- aluminum arsenide (AlAs) in F-43m, Shockley partial of 90° character, Burgers vector 1/6⟨112⟩, line along ⟨110⟩, glide plane (111), core structure: glide set, with the double-period reconstruction, dipole array with cores 20 Å apart: r2SCAN (remark: not checked against measurements) minimum Al-As bond length in the As core 2.39 Å, largest Al–As bond distance at the As core 2.56 Å, d(As-As) at the As core 2.51 Å